Nd3Ga5O12 garnet: calculated and measured properties

### Poisson's ratio
| source | value | notes |
|---|---|---|
| r²SCAN | 0.29 | calculated |
| measured | 0.286 | garnet, 293 K, Hill average of single-crystal elastic constants, ultrasonic pulse |

### Shear modulus
| source | value | notes |
|---|---|---|
| r²SCAN | 83.7 GPa | calculated |
| measured | 83.54 GPa | garnet, 293 K, Hill average of single-crystal elastic constants, ultrasonic pulse |

### Transverse speed of sound
| source | value | notes |
|---|---|---|
| r²SCAN | 3.57 km/s | calculated |
| measured | 3.554 km/s | garnet, 293 K, Hill average of single-crystal elastic constants, ultrasonic pulse |